Simulation summary

When a (310)-oriented surface of RuY2 (I4/mcm, no. 140) is calculated with PBE, the surface energy is 1.0 J/m².
We ran r2SCAN on a (112)-oriented surface of Be4HHf2Zr (Imm2, no. 44) and found that its surface energy is 2.1 J/m².
When a (100)-oriented surface of B2NPt2 (I4/mmm, no. 139) is calculated with PBE, the surface energy is 1.1 J/m².
We ran r2SCAN on the (100) surface of Pr4MgNi (F-43m) (no spin) and found that its surface energy is 0.9 J/m².